Calculated properties

Task: estimate the HISS result for an O vacancy with added H near the interface of amorphous SiO2 on amorphous InGaZnO4 (model 2) (6.4 Å into the amorphous InGaZnO4 from interface 2) (remark: one site in one model; includes a wider rearrangement of the stack; a lower structure may be missing; the passivant doesn't stay bonded at the defect; not checked against measurements).
Answer: energy of reaction for passivation, atoms referenced to H₂ molecules, Fermi energy at midgap of a-InGaZnO₄ (negative = exothermic) -1.95 eV